Calculated properties

rubidium potassium palladium oxide RbKPdO2 (Imm2) | HSE06 | theoretical E_gap: 3.18 eV
CsBF4 (F-43m) | LDA | theoretical E_gap: 7.47 eV
BaZnAsH (P3m1) | HSE06 | theoretical E_gap: 1.82 eV
YTiO3Br (C2/m) | HSE06 | theoretical E_gap: 4.35 eV
BiMgO(BO3) (Pbcn) | HSE06 | theoretical E_gap: 4.23 eV
Li3Pt2Bi2 intermetallic (R3m) | r2SCAN+rVV10 | theoretical E_gap: 0.00 eV
ordered BiI2.5Cl0.5 (Cm) | HSE06 | theoretical E_gap: 2.38 eV
K2NbO3(OH) (P21) | HSE06 | theoretical E_gap: 3.40 eV
rock-salt CsH (Fm-3m) | HSE06 | theoretical E_gap: 3.27 eV [experiment: band gap = 4.4 eV (at zero pressure)]
Hg2Zn2(SO4)3 (C2/c), nonmagnetic calculation | r2SCAN+rVV10 | theoretical E_gap: 2.83 eV
magnesium vanadium nitride Mg2VN3 (C2/m) | evGW0 | theoretical E_gap: 0.86 eV
lithium thulium copper oxide Li4TmCuO4 (C2/m) | r2SCAN (remark: 4f levels left out) | theoretical E_gap: 3.85 eV